DFT results

Within HSE06, a defect pair of Hf-site Ba and Hf-site W in baddeleyite-type hafnium(IV) oxide is found to have an E_bind for Fermi level in the middle of the gap (energy released on pairing) of 1.37 eV. Within r2SCAN+rVV10, the (101) face of AlHg2CuSe4 (I-4) (terminated by a half layer of Se, with Hg, Se and Al beneath and, on the other side, terminated by a half layer of Se, with Hg, Se and Cu beneath) is found to have a mean surface excess energy per unit area of 0.60 J/m² and a mean tensile surface stress τ (in-plane average) of 0.3 N/m. Within r2SCAN, the (100) face of ZnPt(CN)4 (zinc platinocyanide) (P42/mcm) (terminated by a half layer of Zn, with 2 N beneath, from the bulk band edges) is found to have a conduction band minimum below the vacuum level of 3.44 eV. Within r2SCAN, the (111) face of CsCl-type RhMg (terminated by a half layer of Rh, with Mg beneath) is found to have a change in distance of the outermost Rh atoms from the slab midplane on relaxation of -0.44 angstrom. Within r2SCAN with HSE06 band edges, S-site Cl in β-cuprous thiocyanate (P63mc) (in equilibrium with the phases into which the crystal would decompose) is found to have a formation energy in the +1 charge state with the Fermi level at the valence band maximum of 1.96 eV, a formation energy in the 0 charge state with the Fermi level at the valence band maximum of 1.09 eV and a formation energy in the -1 charge state with the Fermi level at the valence band maximum of 2.15 eV. Within r2SCAN with HSE06 band edges, K-site Na in NaCl-type potassium hydride (remark: further charges may be stable) is found to have an ε(0/2+) − Ev of 1.52 eV and an Ec − ε(0/2+) of 2.98 eV. A Ba monovacancy in PtZnBa3O6 (R-3c) was studied in HSE06 (remark: further charges may be stable), where its ε(2−/−) − Ev equals 0.67 eV and its Ec − ε(2−/−) equals 3.64 eV. Within HSE06, the (10-4) face of Mn3(AsO4)2 (manganese orthoarsenate) (P21/c) (terminated by a half layer of O, with a half layer of O and O beneath, from the bulk band edges) is found to have an ionization potential of 7.43 eV.